DFT results

1. a-InGaZnO<sub>4</sub>, Ga atom (bonded to 6 O at 1.92 to 2.22 Å), pristine, quenched model 6: LAK on r²SCAN geometries (remark: such values missed their lab check; a learned potential made the glass) gallium-71 quadrupolar coupling C_Q 12.2 MHz
2. amorphous Ga2O3, Ga atom (bonded to 4 O; 3.77 Å from the defect) at an O vacancy (charge 0; the missing O was bonded to 4 Ga; nearest metals Ga at 1.4 Å, Ga at 2.0 Å, Ga at 2.1 Å, Ga at 2.2 Å and Ga at 3.4 Å): LAK on r²SCAN geometries (remark: such values missed their lab check; a learned potential made the glass) gallium-71 quadrupolar coupling C_Q 18.9 MHz
3. amorphous In-Ga-Zn oxide (In:Ga:Zn = 1:3:2), Ga atom (bonded to 4 O at 1.80 to 1.89 Å) (the 3rd highest in coupling of 4 such), defect-free, quenched sample 4: r²SCAN with semicore states (remark: such values missed their lab check; a learned potential made the glass) gallium-71 quadrupolar coupling C_Q -20.0 MHz
4. amorphous indium gallium zinc oxide with an atomic ratio of In:Ga:Zn = 1:4:1, Ga atom (bonded to 6 O at 1.90 to 2.16 Å), pristine, quenched model 2: r²SCAN with semicore states (remark: such values missed their lab check; a learned potential made the glass) gallium-71 quadrupolar coupling C_Q -22.6 MHz
5. amorphous indium gallium zinc oxide with an atomic ratio of In:Ga:Zn = 4:2:3, Ga atom (bonded to 4 O at 1.78 to 1.92 Å), pristine, quenched model 4: r²SCAN with semicore states (remark: such values missed their lab check; a learned potential made the glass) gallium-71 quadrupolar coupling C_Q -27.2 MHz